Relaxed structures from a DFT study of these cases:
- a layer of atomic F on the Al/Ru-terminated RuAl(110) surface; 10.5 F atoms/nm²
- subsurface interstitial F under the Al/Ru-terminated RuAl(110) surface

They can include metastable forms, forms that only their symmetry keeps from distorting, and reference structures, such as a clean host or a free molecule. Many lattices were held, and may come from another functional. Learned potentials proposed many of the starting structures, and made any amorphous part.

A slab (36 Al, 8 F and 36 Ru atoms), relaxed in rev-vdW-DF2 with the first 24 atoms held:
80
Lattice="8.9748 0 0 -2.9916 8.4615 0 0 0 24.1" pbc="T T F"
Ru 4.487 0 5.5
Al 1.994 0.705 5.5
Ru -0.499 1.41 5.5
Al 5.983 2.115 5.5
Ru 3.49 2.821 5.5
Al 0.997 3.526 5.5
Ru -1.496 4.231 5.5
Al 4.986 4.936 5.5
Ru 2.493 5.641 5.5
Al 0 6.346 5.5
Ru -2.493 7.051 5.5
Al 3.989 7.756 5.5
Al 0 0 7.615
Ru 6.482 0.705 7.615
Al 3.989 1.41 7.615
Ru 1.496 2.115 7.615
Al -0.997 2.821 7.615
Ru 5.485 3.526 7.615
Al 2.992 4.231 7.615
Ru 0.499 4.936 7.615
Al -1.994 5.641 7.615
Ru 4.487 6.346 7.615
Al 1.994 7.051 7.615
Ru -0.499 7.756 7.615
Al 1.993 0.709 9.697
Ru -0.499 1.41 9.741
Al 5.984 2.112 9.697
Ru 3.49 2.822 9.74
Al 0.997 3.526 9.686
Ru 7.479 4.229 9.74
Al 4.985 4.939 9.697
Ru 2.493 5.641 9.741
Al 0.001 6.343 9.697
Ru -2.493 7.053 9.74
Al 3.989 7.756 9.686
Ru 1.495 8.46 9.74
Ru 6.488 0.685 11.802
Ru 1.489 2.136 11.802
Ru 5.484 3.526 11.793
Ru 0.505 4.916 11.802
Ru 4.481 6.366 11.802
Ru -0.499 7.756 11.793
Al 0.002 0.014 11.895
Al 3.988 1.41 11.882
Al 7.975 2.806 11.895
Al 2.993 4.245 11.895
Al 6.98 5.641 11.882
Al 1.992 7.037 11.895
Al 2.003 0.747 13.792
Al 5.972 2.073 13.791
Al 4.995 4.978 13.792
Al -0.011 6.304 13.791
Al 0.997 3.525 13.89
Al 3.988 7.756 13.89
Ru 8.475 1.41 14.127
Ru 3.485 2.846 14.08
Ru 7.483 4.205 14.08
Ru 2.493 5.641 14.127
Ru -2.498 7.076 14.08
Ru 1.5 8.436 14.081
Ru 5.485 3.525 15.748
Ru -0.498 7.756 15.748
Ru 6.509 0.837 15.89
Ru 1.468 1.983 15.891
Ru 0.526 5.068 15.89
Ru 4.46 6.214 15.891
Al 3.989 1.411 16.217
Al -1.994 5.641 16.217
Al -0.877 2.985 16.329
Al 2.872 4.066 16.327
Al 2.114 7.216 16.329
Al 5.864 8.297 16.327
F 4.695 0.279 17.517
F 3.274 2.538 17.516
F -1.288 4.51 17.517
F 6.266 6.769 17.516
F 0.626 0.842 17.587
F 7.355 1.973 17.587
F 3.617 5.073 17.587
F 1.371 6.205 17.588

A slab (36 Al, 8 F and 36 Ru atoms), relaxed in rev-vdW-DF2 with the first 24 atoms held:
80
Lattice="8.9748 0 0 -2.9916 8.4615 0 0 0 24.1" pbc="T T F"
Ru 4.487 0 5.5
Al 1.994 0.705 5.5
Ru -0.499 1.41 5.5
Al 5.983 2.115 5.5
Ru 3.49 2.821 5.5
Al 0.997 3.526 5.5
Ru -1.496 4.231 5.5
Al 4.986 4.936 5.5
Ru 2.493 5.641 5.5
Al 0 6.346 5.5
Ru -2.493 7.051 5.5
Al 3.989 7.756 5.5
Al 0 0 7.615
Ru 6.482 0.705 7.615
Al 3.989 1.41 7.615
Ru 1.496 2.115 7.615
Al -0.997 2.821 7.615
Ru 5.485 3.526 7.615
Al 2.992 4.231 7.615
Ru 0.499 4.936 7.615
Al -1.994 5.641 7.615
Ru 4.487 6.346 7.615
Al 1.994 7.051 7.615
Ru -0.499 7.756 7.615
Ru 4.485 0.001 9.732
Al 1.991 0.712 9.7
Ru -0.499 1.41 9.734
Al 5.983 2.118 9.707
Ru 3.493 2.822 9.733
Al 0.997 3.526 9.701
Ru 7.477 4.23 9.735
Al 4.986 4.934 9.707
Ru 2.494 5.641 9.733
Al 0.004 6.34 9.701
Ru -2.491 7.051 9.733
Al 3.989 7.756 9.681
Ru 6.491 0.675 11.797
Ru 1.493 2.125 11.815
Ru 5.483 3.526 11.817
Ru 0.499 4.926 11.816
Ru 4.477 6.377 11.798
Ru -0.5 7.757 11.794
Al 0.009 0.008 11.883
Al 3.987 1.417 11.867
Al 7.97 2.82 11.87
Al 2.995 4.233 11.868
Al 6.98 5.633 11.87
Al 1.983 7.043 11.879
Al 2.001 0.697 13.85
Al 6.012 2.023 13.817
Al 4.948 5.026 13.817
Al -0.011 6.357 13.847
Al 0.998 3.524 13.888
Al 3.988 7.757 13.931
Ru 4.478 0.003 14.017
Ru -0.487 1.429 14.032
Ru 2.477 5.628 14.032
Ru -2.485 7.046 14.02
Ru 3.522 2.841 14.08
Ru 7.442 4.207 14.097
Ru 5.495 3.53 15.723
Ru 1.504 2.039 15.89
Ru 0.488 5.014 15.882
Ru -0.5 7.757 15.926
Ru 6.47 0.831 15.988
Ru 4.498 6.223 15.988
Al 2.167 7.153 16.034
Al 5.807 8.366 16.028
Al 3.977 1.404 16.238
Al -0.872 2.901 16.276
Al 2.874 4.148 16.253
Al -1.979 5.654 16.262
F 0.864 0.394 17.385
F 1.139 6.643 17.39
F 3.248 2.67 17.454
F -1.247 4.38 17.471
F 4.909 0.676 17.587
F 7.638 1.799 17.595
F 3.333 5.239 17.584
F 6.048 6.367 17.601

A slab (36 Al, 8 F and 36 Ru atoms), relaxed in rev-vdW-DF2 with the first 24 atoms held:
80
Lattice="8.9748 0 0 -2.9916 8.4615 0 0 0 24.1" pbc="T T F"
Ru 4.487 0 5.5
Al 1.994 0.705 5.5
Ru -0.499 1.41 5.5
Al 5.983 2.115 5.5
Ru 3.49 2.821 5.5
Al 0.997 3.526 5.5
Ru -1.496 4.231 5.5
Al 4.986 4.936 5.5
Ru 2.493 5.641 5.5
Al 0 6.346 5.5
Ru -2.493 7.051 5.5
Al 3.989 7.756 5.5
Al 0 0 7.615
Ru 6.482 0.705 7.615
Al 3.989 1.41 7.615
Ru 1.496 2.115 7.615
Al -0.997 2.821 7.615
Ru 5.485 3.526 7.615
Al 2.992 4.231 7.615
Ru 0.499 4.936 7.615
Al -1.994 5.641 7.615
Ru 4.487 6.346 7.615
Al 1.994 7.051 7.615
Ru -0.499 7.756 7.615
Al 1.997 0.703 9.697
Ru -0.497 1.407 9.739
Al 5.983 2.115 9.697
Ru 3.489 2.824 9.739
Al 0.995 3.528 9.698
Ru -1.497 4.234 9.741
Al 4.986 4.94 9.691
Ru 2.492 5.641 9.741
Al 0 6.346 9.69
Ru -2.492 7.051 9.741
Al 3.989 7.752 9.691
Ru 1.497 8.459 9.74
Ru 6.492 0.69 11.791
Ru 1.496 2.115 11.794
Ru 5.476 3.541 11.792
Ru 0.49 4.953 11.806
Ru 4.488 6.346 11.809
Ru -0.49 7.74 11.806
Al 3.992 1.406 11.873
Al -0.999 2.825 11.874
Al 2.982 4.246 11.891
Al 6.975 5.649 11.904
Al 2 7.045 11.904
Al -2.982 8.447 11.892
Al 2.01 0.683 13.803
Al 5.983 2.116 13.768
Al 0.983 3.547 13.801
Al 4.979 4.97 13.847
Al 3.996 7.723 13.848
Al 0 6.347 13.888
Ru 3.495 2.84 14.05
Ru 8.472 1.392 14.05
Ru 7.475 4.237 14.089
Ru 2.494 5.646 14.133
Ru 6.481 7.046 14.135
Ru 1.501 8.456 14.088
Ru 6.432 0.756 15.78
Ru 1.497 2.118 15.753
Ru 5.538 3.477 15.78
Ru 0.565 4.865 15.894
Ru 4.489 6.347 15.948
Ru -0.563 7.828 15.896
Al 3.964 1.446 16.234
Al -0.967 2.786 16.236
Al 8.874 0.064 16.334
Al 3.097 4.171 16.336
Al -1.872 5.608 16.311
Al 1.875 7.086 16.307
F 4.258 0.127 17.5
F 8.038 1.403 17.515
F 3.918 2.824 17.515
F -1.294 4.096 17.503
F 1.921 4.499 17.626
F 5.93 5.962 17.596
F 3.049 6.751 17.595
F -1.917 8.208 17.626

A slab (36 Al, 8 F and 36 Ru atoms), relaxed in rev-vdW-DF2 with the first 24 atoms held:
80
Lattice="8.9748 0 0 -2.9916 8.4615 0 0 0 24.1" pbc="T T F"
Ru 4.487 0 5.5
Al 1.994 0.705 5.5
Ru -0.499 1.41 5.5
Al 5.983 2.115 5.5
Ru 3.49 2.821 5.5
Al 0.997 3.526 5.5
Ru -1.496 4.231 5.5
Al 4.986 4.936 5.5
Ru 2.493 5.641 5.5
Al 0 6.346 5.5
Ru -2.493 7.051 5.5
Al 3.989 7.756 5.5
Al 0 0 7.615
Ru 6.482 0.705 7.615
Al 3.989 1.41 7.615
Ru 1.496 2.115 7.615
Al -0.997 2.821 7.615
Ru 5.485 3.526 7.615
Al 2.992 4.231 7.615
Ru 0.499 4.936 7.615
Al -1.994 5.641 7.615
Ru 4.487 6.346 7.615
Al 1.994 7.051 7.615
Ru -0.499 7.756 7.615
Ru 4.49 0.001 9.731
Al 1.999 0.697 9.695
Ru -0.496 1.406 9.746
Al 5.983 2.126 9.69
Ru 3.492 2.818 9.731
Al 0.996 3.528 9.699
Ru -1.497 4.239 9.749
Al 4.984 4.934 9.701
Ru 2.492 5.644 9.728
Al 0.001 6.351 9.695
Al 3.993 7.747 9.686
Ru -2.491 7.048 9.753
Ru 6.501 0.702 11.772
Ru 1.487 2.091 11.785
Ru 5.49 3.524 11.816
Al 2.986 4.239 11.839
Ru 0.473 4.95 11.801
Ru 4.495 6.353 11.809
Ru -0.511 7.747 11.827
Al 3.986 1.391 11.856
Al -0.998 2.827 11.897
Al 6.971 5.638 11.944
Al 1.989 7.054 11.861
Al -2.987 8.456 11.935
Al 5.951 2.037 13.776
Al 1.065 3.523 13.751
Al 4.932 4.926 13.819
Al 3.947 7.785 13.807
Al 2.005 0.714 13.874
Al 0.009 6.366 13.876
Ru 3.488 2.819 13.988
Ru 2.459 5.642 14.031
Ru -0.479 1.456 14.117
Ru 1.485 8.441 14.053
Ru 6.477 7.061 14.212
Ru -1.462 4.187 14.311
Ru 5.784 3.449 15.804
Ru 0.418 4.744 15.8
Ru 4.6 6.438 15.805
Ru 6.454 0.735 15.863
Ru 1.382 2.228 15.85
Ru -0.504 7.773 15.913
Al 3.942 1.488 16.098
Al 3.192 4.259 16.136
Al 2.038 6.973 16.231
Al 0.02 0.109 16.44
Al 6.95 5.695 16.7
F 3.444 2.848 17.404
F 2.447 5.446 17.403
F 1.14 7.804 17.545
F 0.107 3.208 17.593
F 7.992 0.988 17.705
F -2.152 7.378 17.683
Al 7.335 2.9 17.87
F 7.242 4.815 18.233
F 6.646 2.489 19.337

A slab (36 Al, 8 F and 36 Ru atoms), relaxed in rev-vdW-DF2 with the first 24 atoms held:
80
Lattice="8.9748 0 0 -2.9916 8.4615 0 0 0 24.1" pbc="T T F"
Ru 4.487 0 5.5
Al 1.994 0.705 5.5
Ru -0.499 1.41 5.5
Al 5.983 2.115 5.5
Ru 3.49 2.821 5.5
Al 0.997 3.526 5.5
Ru -1.496 4.231 5.5
Al 4.986 4.936 5.5
Ru 2.493 5.641 5.5
Al 0 6.346 5.5
Ru -2.493 7.051 5.5
Al 3.989 7.756 5.5
Al 0 0 7.615
Ru 6.482 0.705 7.615
Al 3.989 1.41 7.615
Ru 1.496 2.115 7.615
Al -0.997 2.821 7.615
Ru 5.485 3.526 7.615
Al 2.992 4.231 7.615
Ru 0.499 4.936 7.615
Al -1.994 5.641 7.615
Ru 4.487 6.346 7.615
Al 1.994 7.051 7.615
Ru -0.499 7.756 7.615
Ru 4.476 0.026 9.725
Al 1.989 0.698 9.71
Ru -0.499 1.41 9.748
Al 5.986 2.116 9.71
Ru 3.492 2.81 9.742
Al 1.001 3.509 9.696
Ru 7.48 4.222 9.738
Al 5 4.916 9.701
Ru 2.502 5.627 9.714
Al -0.003 6.358 9.701
Ru -2.494 7.055 9.739
Al 3.977 7.782 9.677
Ru 4.487 6.389 11.743
Al 1.971 7.062 11.744
Ru 6.483 0.706 11.842
Ru 1.505 2.091 11.832
Ru 5.494 3.502 11.839
Al 3.004 4.204 11.841
Ru 0.493 4.919 11.772
Ru -0.498 7.766 11.849
Al 0.014 0.018 11.924
Al 3.987 1.422 11.925
Al 7.972 2.796 11.918
Al -1.984 5.632 11.864
Al 4.992 5.073 13.699
Al 0.922 3.513 13.772
Al 4.111 7.751 13.839
Ru 2.464 5.717 13.886
Al -0.032 6.234 13.85
Al 1.991 0.716 13.96
Al 5.987 2.067 13.961
Ru 1.593 8.309 13.989
Ru 3.483 2.923 14.147
Ru 7.422 4.205 14.134
Ru -2.406 7.039 14.127
Ru 8.459 1.394 14.197
Ru 5.083 3.977 15.79
Ru 1.454 2.383 15.913
Ru 1.199 4.909 15.863
Ru 0.215 7.777 15.893
Ru 6.251 0.178 16.019
Ru 3.731 6.15 15.976
Al -1.433 5.744 16.226
Al 7.78 2.886 16.269
Al 5.952 8.227 16.267
Al 4.004 1.689 16.488
F 0.601 0.955 17.42
F 7.011 1.815 17.441
F -2.377 6.837 17.379
F -1.36 4.357 17.452
Al 1.866 6.735 17.689
Al 3.75 4.365 18.029
F 3.445 2.555 18.097
F 2.266 5.145 18.697
F 1.506 7.688 19.026
F 4.919 4.65 19.188

A slab (36 Al, 8 F and 36 Ru atoms), relaxed in rev-vdW-DF2 with the first 24 atoms held:
80
Lattice="8.9748 0 0 -2.9916 8.4615 0 0 0 24.1" pbc="T T F"
Ru 4.487 0 5.5
Al 1.994 0.705 5.5
Ru -0.499 1.41 5.5
Al 5.983 2.115 5.5
Ru 3.49 2.821 5.5
Al 0.997 3.526 5.5
Ru -1.496 4.231 5.5
Al 4.986 4.936 5.5
Ru 2.493 5.641 5.5
Al 0 6.346 5.5
Ru -2.493 7.051 5.5
Al 3.989 7.756 5.5
Al 0 0 7.615
Ru 6.482 0.705 7.615
Al 3.989 1.41 7.615
Ru 1.496 2.115 7.615
Al -0.997 2.821 7.615
Ru 5.485 3.526 7.615
Al 2.992 4.231 7.615
Ru 0.499 4.936 7.615
Al -1.994 5.641 7.615
Ru 4.487 6.346 7.615
Al 1.994 7.051 7.615
Ru -0.499 7.756 7.615
Al 1.997 0.708 9.711
Ru -0.494 1.399 9.714
Al 5.98 2.103 9.705
Ru 3.485 2.821 9.744
Al 1.001 3.522 9.701
Ru 7.476 4.232 9.695
Al 4.98 4.935 9.712
Ru 2.497 5.646 9.74
Al 0.001 6.351 9.7
Ru 6.477 7.057 9.722
Al 3.982 7.763 9.716
Ru 1.493 8.46 9.742
Ru 1.496 2.122 11.826
Al -0.991 2.833 11.753
Ru 5.495 3.497 11.818
Ru 0.527 4.944 11.795
Al -1.981 5.611 11.78
Ru 4.498 6.366 11.831
Ru -0.515 7.752 11.815
Al -0.001 0.011 11.854
Ru 6.486 0.718 11.859
Al 3.989 1.411 11.891
Al 3.007 4.239 11.898
Al 2.007 7.059 11.898
Al 4.969 4.869 13.802
Al 0.074 6.338 13.838
Al 1.996 0.722 13.88
Al 1.067 3.609 13.855
Ru -2.466 6.979 13.935
Al 3.948 7.806 13.929
Ru 8.428 1.514 13.984
Al 5.931 2.115 13.986
Ru 7.489 4.188 13.951
Ru 4.454 0.016 14.059
Ru 3.496 2.801 14.112
Ru 2.584 5.693 14.167
Ru 1.144 2.157 15.934
Ru 0.106 4.831 15.919
Ru 4.833 6.205 15.924
Ru -0.816 7.578 15.894
Ru 5.684 8.423 15.869
Ru 6.278 4.34 16.073
Al 1.718 6.987 16.242
Al 3.667 1.338 16.277
Al 2.722 4.198 16.262
F 4.889 0.191 17.164
F 3.767 3.002 17.297
F 2.714 5.844 17.434
F 6.709 2.715 17.459
Al -0.531 3.021 17.688
Al -1.442 5.919 17.68
Al 1.178 0.484 18.035
F -0.906 4.524 18.835
F 2.588 0.939 18.859
F -0.073 1.664 18.875
F -2.017 7.213 18.871

A slab (36 Al, 8 F and 36 Ru atoms), relaxed in rev-vdW-DF2 with the first 24 atoms held:
80
Lattice="8.9748 0 0 -2.9916 8.4615 0 0 0 24.1" pbc="T T F"
Ru 4.487 0 5.5
Al 1.994 0.705 5.5
Ru -0.499 1.41 5.5
Al 5.983 2.115 5.5
Ru 3.49 2.821 5.5
Al 0.997 3.526 5.5
Ru -1.496 4.231 5.5
Al 4.986 4.936 5.5
Ru 2.493 5.641 5.5
Al 0 6.346 5.5
Ru -2.493 7.051 5.5
Al 3.989 7.756 5.5
Al 0 0 7.615
Ru 6.482 0.705 7.615
Al 3.989 1.41 7.615
Ru 1.496 2.115 7.615
Al -0.997 2.821 7.615
Ru 5.485 3.526 7.615
Al 2.992 4.231 7.615
Ru 0.499 4.936 7.615
Al -1.994 5.641 7.615
Ru 4.487 6.346 7.615
Al 1.994 7.051 7.615
Ru -0.499 7.756 7.615
Al 1.996 0.698 9.699
Ru -0.498 1.421 9.741
Al 5.978 2.127 9.697
Ru 3.487 2.82 9.736
Al 0.997 3.539 9.687
Ru -1.496 4.232 9.749
Al 4.988 4.923 9.694
Ru 2.497 5.642 9.737
Al 0.004 6.343 9.698
Ru -2.49 7.042 9.738
Al 3.994 7.755 9.694
Ru 1.498 8.46 9.73
Ru 6.482 0.722 11.785
Ru 1.477 2.139 11.783
Ru 5.494 3.539 11.833
Ru 0.483 4.928 11.819
Ru 4.5 6.319 11.791
Ru -0.501 7.731 11.811
Al 8.973 0 11.852
Al 3.998 1.414 11.859
Al 7.97 2.819 11.917
Al 2.993 4.231 11.883
Al 6.976 5.648 11.919
Al 1.978 7.038 11.863
Al 2.091 0.769 13.697
Al 3.874 7.707 13.697
Al 5.916 2.085 13.839
Al 1.042 3.554 13.85
Al 4.955 4.923 13.912
Al 0.029 6.304 13.896
Ru 3.499 2.835 14.085
Ru 7.462 4.218 14.115
Ru 2.496 5.628 14.085
Ru 6.416 7.158 14.133
Ru 1.495 8.438 14.087
Ru 8.483 1.308 14.209
Ru 6.827 0.617 15.766
Ru 1.251 1.864 15.796
Ru 4.584 6.661 15.794
Ru -0.786 7.939 15.781
Ru 5.926 3.528 15.925
Ru 0.218 4.668 15.963
Al 4.056 1.451 16.208
Al 3.09 4.278 16.188
Al 1.679 6.925 16.225
Al -2.035 5.858 16.59
F 4.777 0.087 17.364
Al -0.781 2.504 17.442
F 3.461 2.875 17.408
F 2.728 5.752 17.403
F 6.598 2.865 18.077
F 0.117 3.857 18.131
Al -1.812 8.457 18.055
F 6.586 6.726 18.271
F -0.278 1.041 18.473
F 2.201 0.309 19.338

A slab (36 Al, 8 F and 36 Ru atoms), relaxed in rev-vdW-DF2 with the first 24 atoms held:
80
Lattice="8.9748 0 0 -2.9916 8.4615 0 0 0 24.1" pbc="T T F"
Ru 4.487 0 5.5
Al 1.994 0.705 5.5
Ru -0.499 1.41 5.5
Al 5.983 2.115 5.5
Ru 3.49 2.821 5.5
Al 0.997 3.526 5.5
Ru -1.496 4.231 5.5
Al 4.986 4.936 5.5
Ru 2.493 5.641 5.5
Al 0 6.346 5.5
Ru -2.493 7.051 5.5
Al 3.989 7.756 5.5
Al 0 0 7.615
Ru 6.482 0.705 7.615
Al 3.989 1.41 7.615
Ru 1.496 2.115 7.615
Al -0.997 2.821 7.615
Ru 5.485 3.526 7.615
Al 2.992 4.231 7.615
Ru 0.499 4.936 7.615
Al -1.994 5.641 7.615
Ru 4.487 6.346 7.615
Al 1.994 7.051 7.615
Ru -0.499 7.756 7.615
Ru 4.472 0.033 9.717
Al 1.983 0.703 9.709
Ru 8.474 1.409 9.745
Al 5.987 2.12 9.711
Ru 3.491 2.811 9.745
Al 0.998 3.509 9.7
Ru 7.479 4.225 9.738
Al 4.997 4.92 9.708
Ru 2.502 5.622 9.708
Al -0.002 6.356 9.694
Ru 6.48 7.053 9.74
Al 3.977 7.776 9.684
Al 1.978 7.068 11.711
Ru 6.481 0.71 11.841
Ru 1.507 2.099 11.837
Ru 5.491 3.503 11.84
Ru 0.496 4.934 11.778
Ru 4.486 6.383 11.768
Ru -0.499 7.762 11.835
Al 0.011 0.02 11.915
Al 3.987 1.422 11.936
Al 7.978 2.797 11.901
Al 3.006 4.211 11.856
Al 6.981 5.631 11.866
Al 5.007 5.047 13.749
Al 0.933 3.552 13.78
Al -0.069 6.224 13.849
Al 2.006 0.688 13.928
Ru 2.468 5.786 13.9
Al 4.129 7.801 13.861
Al 5.976 2.047 13.959
Ru 1.581 8.248 13.98
Ru 7.431 4.184 14.098
Ru -2.432 7.04 14.118
Ru -0.481 1.433 14.196
Ru 3.451 2.91 14.169
Ru 5.137 3.783 15.809
Ru 1.439 2.306 15.873
Ru 1.316 4.926 15.898
Ru 3.831 6.135 15.879
Ru 0.151 7.725 15.889
Ru 6.172 0.308 16.001
Al -1.507 5.712 16.198
Al 7.648 2.825 16.296
Al 5.82 8.156 16.264
Al 3.949 1.575 16.517
F 0.594 0.856 17.366
F -1.18 4.354 17.414
F 6.49 6.738 17.376
F 7.09 1.78 17.59
Al 1.975 6.902 17.627
Al 3.223 4.252 17.659
F 3.159 2.465 18.05
F 4.934 4.297 18.074
F 2.476 5.369 18.816
F 1.523 7.831 18.962

A slab (36 Al, 8 F and 36 Ru atoms), relaxed in rev-vdW-DF2 with the first 24 atoms held:
80
Lattice="8.9748 0 0 -2.9916 8.4615 0 0 0 24.1" pbc="T T F"
Ru 4.487 0 5.5
Al 1.994 0.705 5.5
Ru -0.499 1.41 5.5
Al 5.983 2.115 5.5
Ru 3.49 2.821 5.5
Al 0.997 3.526 5.5
Ru -1.496 4.231 5.5
Al 4.986 4.936 5.5
Ru 2.493 5.641 5.5
Al 0 6.346 5.5
Ru -2.493 7.051 5.5
Al 3.989 7.756 5.5
Al 0 0 7.615
Ru 6.482 0.705 7.615
Al 3.989 1.41 7.615
Ru 1.496 2.115 7.615
Al -0.997 2.821 7.615
Ru 5.485 3.526 7.615
Al 2.992 4.231 7.615
Ru 0.499 4.936 7.615
Al -1.994 5.641 7.615
Ru 4.487 6.346 7.615
Al 1.994 7.051 7.615
Ru -0.499 7.756 7.615
Ru 4.484 0.009 9.747
Al 1.988 0.711 9.69
Ru 8.471 1.404 9.732
Al 5.981 2.127 9.688
Al 0.993 3.518 9.706
Ru -1.495 4.234 9.73
Al 4.989 4.932 9.695
Ru 2.495 5.63 9.745
Al 0.002 6.347 9.695
Ru 6.477 7.052 9.732
Al 3.982 7.75 9.69
Ru 3.486 2.822 9.755
Ru 6.47 0.714 11.784
Ru 1.516 2.102 11.821
Ru 5.481 3.524 11.809
Ru 0.515 4.949 11.802
Ru 4.483 6.342 11.803
Ru -0.484 7.781 11.795
Al 0.012 0.001 11.865
Al 3.993 1.416 11.931
Al -0.987 2.822 11.852
Al 2.993 4.231 11.928
Al -1.992 5.65 11.859
Al 2.001 7.05 11.873
Al 6.036 2.117 13.835
Al 0.974 3.514 13.809
Al 5.049 4.958 13.818
Al -0.084 6.386 13.794
Al 4.076 7.82 13.757
Al 2.004 0.652 13.903
Ru -0.472 1.424 14.038
Ru -1.466 4.235 14.018
Ru 6.479 7.05 14.081
Ru 1.542 8.396 14.131
Ru 3.484 2.805 14.165
Ru 2.459 5.742 14.257
Ru 1.486 2.172 15.829
Ru 5.287 3.482 15.82
Ru 0.708 5.07 15.752
Ru 4.168 6.422 15.822
Ru 6.248 0.482 15.872
Ru -0.381 7.66 15.957
Al 8.925 0.012 16.196
Al 7.773 2.762 16.158
Al -1.924 5.57 16.152
Al 3.906 1.401 16.383
Al 2.962 4.204 16.766
F -0.976 4.21 17.332
F -0.29 1.633 17.354
F 5.755 5.384 17.35
F -2.099 7.753 17.525
F 3.059 2.561 17.736
F 0.936 7.276 17.835
Al 2.668 7.017 17.856
F 2.658 5.193 18.294
F 3.354 7.768 19.184

A slab (36 Al, 8 F and 36 Ru atoms), relaxed in rev-vdW-DF2 with the first 24 atoms held:
80
Lattice="8.9748 0 0 -2.9916 8.4615 0 0 0 24.1" pbc="T T F"
Ru 4.487 0 5.5
Al 1.994 0.705 5.5
Ru -0.499 1.41 5.5
Al 5.983 2.115 5.5
Ru 3.49 2.821 5.5
Al 0.997 3.526 5.5
Ru -1.496 4.231 5.5
Al 4.986 4.936 5.5
Ru 2.493 5.641 5.5
Al 0 6.346 5.5
Ru -2.493 7.051 5.5
Al 3.989 7.756 5.5
Al 0 0 7.615
Ru 6.482 0.705 7.615
Al 3.989 1.41 7.615
Ru 1.496 2.115 7.615
Al -0.997 2.821 7.615
Ru 5.485 3.526 7.615
Al 2.992 4.231 7.615
Ru 0.499 4.936 7.615
Al -1.994 5.641 7.615
Ru 4.487 6.346 7.615
Al 1.994 7.051 7.615
Ru -0.499 7.756 7.615
Ru 4.451 0.034 9.71
Al 1.954 0.696 9.715
Ru 8.471 1.419 9.744
Al 5.995 2.113 9.722
Ru 3.493 2.77 9.715
Al 1.001 3.52 9.709
Al 4.981 4.886 9.683
Ru 2.496 5.645 9.719
Al -0.01 6.349 9.706
Al 3.95 7.796 9.675
Ru -1.493 4.224 9.753
Ru 6.456 7.039 9.758
Ru 4.654 6.426 11.699
Ru 5.484 3.524 11.845
Al 3.028 4.079 11.761
Ru 0.452 4.91 11.84
Al 1.909 7.181 11.767
Ru -0.525 7.753 11.831
Al 0.01 0.075 11.909
Ru 6.484 0.675 11.857
Ru 1.484 2.129 11.856
Al 7.96 2.795 11.92
Al -1.959 5.612 11.91
Al 3.98 1.406 11.956
F 2.798 5.734 12.732
Al 5.076 4.957 13.834
Al 2.02 0.702 13.879
Al 5.948 2.056 13.891
Al 0.918 3.475 13.941
Al -0.15 6.353 13.909
Al 3.972 7.845 13.997
Ru -1.483 4.206 14.135
Ru 6.386 7.086 14.079
Ru 1.482 8.331 14.082
Ru -0.495 1.41 14.157
Ru 3.411 2.937 14.199
Ru 2.267 5.562 14.781
Ru 5.402 3.529 15.842
Ru 4.301 6.141 15.906
Ru -0.516 7.811 15.946
Ru 6.357 0.802 16.045
Ru 1.416 1.972 15.962
Ru 0.476 5.09 16.146
Al 3.945 1.383 16.2
Al 6.895 5.684 16.191
Al -1.005 2.9 16.388
Al 5.754 8.28 16.359
Al 1.996 7.338 16.696
Al 2.841 3.937 16.814
F -1.479 4.484 17.503
F 6.2 6.775 17.528
F 0.544 0.815 17.624
F 7.27 1.972 17.737
F 3.405 2.403 17.733
F 3.545 5.049 17.949
F 1.246 6.365 17.959

A slab (36 Al, 8 F and 36 Ru atoms), relaxed in rev-vdW-DF2 with the first 24 atoms held:
80
Lattice="8.9748 0 0 -2.9916 8.4615 0 0 0 24.1" pbc="T T F"
Ru 4.487 0 5.5
Al 1.994 0.705 5.5
Ru -0.499 1.41 5.5
Al 5.983 2.115 5.5
Ru 3.49 2.821 5.5
Al 0.997 3.526 5.5
Ru -1.496 4.231 5.5
Al 4.986 4.936 5.5
Ru 2.493 5.641 5.5
Al 0 6.346 5.5
Ru -2.493 7.051 5.5
Al 3.989 7.756 5.5
Al 0 0 7.615
Ru 6.482 0.705 7.615
Al 3.989 1.41 7.615
Ru 1.496 2.115 7.615
Al -0.997 2.821 7.615
Ru 5.485 3.526 7.615
Al 2.992 4.231 7.615
Ru 0.499 4.936 7.615
Al -1.994 5.641 7.615
Ru 4.487 6.346 7.615
Al 1.994 7.051 7.615
Ru -0.499 7.756 7.615
Al 1.987 0.691 9.71
Ru -0.496 1.415 9.747
Al 5.994 2.127 9.72
Ru 3.492 2.819 9.684
Al 1.002 3.515 9.696
Al 5 4.915 9.695
Al -0.015 6.365 9.689
Al 3.985 7.777 9.69
Ru 1.5 8.457 9.683
Ru -1.487 4.23 9.765
Ru 2.494 5.644 9.762
Ru 6.471 7.052 9.758
Al 3.999 1.392 11.689
Ru 6.494 0.687 11.841
Ru 1.504 2.121 11.828
Al 3.024 4.156 11.788
Ru 0.426 4.926 11.784
Ru 4.553 6.375 11.782
Al 1.978 7.108 11.82
Ru -0.488 7.724 11.842
Al 0.015 0.023 11.912
Al 7.96 2.805 11.917
Ru 5.47 3.552 11.872
Al -1.991 5.635 11.946
F 2.465 5.459 13.126
Al 0.964 3.472 13.794
Ru 4.394 0.138 13.94
Al 1.885 0.652 13.894
Al 6.112 2.132 13.915
Ru 3.619 2.612 13.914
Al 5.024 5.007 13.924
Al 3.99 7.817 13.897
Al -0.152 6.385 13.987
Ru 6.444 7.067 14.142
Ru 8.474 1.41 14.187
Ru -1.463 4.227 14.224
Ru 1.999 6.375 15.503
Ru 2.109 2.455 15.843
Ru 5.013 3.478 15.85
Ru 5.841 0.511 15.986
Ru 0.672 4.511 15.961
Ru 4.354 6.534 15.986
Ru 0.064 8.211 16.031
Al 0.458 0.234 16.294
Al 6.834 5.645 16.251
Al 7.525 2.526 16.351
Al 3.146 4.419 17.285
Al 3.992 1.68 17.377
F -0.822 5.608 17.405
F 6.185 7.267 17.437
F -0.418 1.392 17.459
F 6.79 3.37 17.703
Al 2.127 7.238 17.787
F 3.617 3.005 18.611
F 2.66 5.647 18.612
F 1.602 8.143 19.13
